Simulation summary

reaction CuCl* → Cu* + Cl* on Al-terminated θ-CuAl2(001) precovered with 6.2 C2H5 per nm², 1.46 nm² cell by optB88-vdW//rev-vdW-DF2 (remark: the same calculation in rev-vdW-DF2 missed its lab check on clean surfaces' barriers; the surface itself rearranges; the layer rearranges into a lower form than its reference; an adsorbed atom has sunk below the surface; the layer has a lower arrangement that the search missed) → E_a of the reverse step, with the products adsorbed apart as the reference 1.31 eV
Si2H6* → SiH3SiH2* + H* on the Si-terminated NiSi2(111) surface with 5.2 CH2CHCH2/nm² preadsorbed, 1.15 nm² cell by rev-vdW-DF2 (remark: this method missed its lab check on clean surfaces' barriers; the surface itself rearranges; the layer rearranges into a higher form than its reference, and a lower one may exist; the layer has a lower arrangement that the search missed; counts from the reactant's rearranged layer; the search may have missed a lower arrangement of the layer) → E_a of the reverse step, with the products adsorbed apart as the reference 1.80 eV
decomposition of AlH(CH3)2* to Al(CH3)2* + H* over Al/Sc-terminated Al3Sc(111) in the presence of preadsorbed atomic chlorine (8.6 atoms/nm²), 1.16 nm² cell by r2SCAN+rVV10//rev-vdW-DF2 (remark: the same calculation in rev-vdW-DF2 missed its lab check on clean surfaces' barriers; the layer rearranges into a higher form than its reference, and a lower one may exist; the saddle has no imaginary mode on a rigid slab) → E_a of the reverse step, with the products adsorbed apart as the reference 0.38 eV
CH3CH2OH* + F* → CH3CH2O* + HF* on Ru(0001) predosed to 11.8 F per nm², 1.02 nm² cell by RPBE//rev-vdW-DF2 (remark: an adsorbed state may be short-lived) → E_a of the reverse step, with the products adsorbed apart as the reference 1.04 eV
elementary step *SiH2Cl2 → *SiH2Cl + *Cl on Si-terminated C54-TiSi2(111) in the presence of 10.3 preadsorbed CH3 per nm², 1.36 nm² cell by RPBE//rev-vdW-DF2 (remark: the surface itself rearranges; the layer rearranges into a higher form than its reference, and a lower one may exist; an adsorbed state may be short-lived; the layer has a lower arrangement that the search missed; the layer rearranges into a lower form than its reference; may include a further rebuilding of the surface; the barrier may be too low, as DFT didn't follow the whole path) → E_a of the reverse step, with the products adsorbed apart as the reference 1.43 eV
CH3CH2OH* + F* → CH3CH2O* + HF* on Rh(111) predosed to 9.9 F per nm², 1.01 nm² cell by optB88-vdW//rev-vdW-DF2 (remark: the same calculation in rev-vdW-DF2 missed its lab check on clean surfaces' barriers; an adsorbed state may be short-lived) → E_a of the reverse step, with the products adsorbed apart as the reference 1.11 eV
AlH(CH3)2* → Al(CH3)2* + H* on the Al-terminated RuAl(100) surface with 6.5 CH3/nm² preadsorbed, 1.07 nm² cell by r2SCAN+rVV10//rev-vdW-DF2 (remark: the same calculation in rev-vdW-DF2 missed its lab check on clean surfaces' barriers; the layer rearranges into a higher form than its reference, and a lower one may exist; an adsorbed state may be short-lived; the barrier may be too high, as the path starts above the reactants' lowest state) → E_a of the reverse step, with the products adsorbed apart as the reference 1.05 eV
H loss from SiH3Cl* to give SiH2Cl* and H* on the Si-terminated (110) facet of Mo3Si already carrying 17.7 F adatoms per nm², 1.35 nm² cell by RPBE//rev-vdW-DF2 (remark: the surface itself rearranges; the layer rearranges into a higher form than its reference, and a lower one may exist) → E_a of the reverse step, with the products adsorbed apart as the reference 1.36 eV, transition-state energy relative to the gas-phase reactant 3.73 eV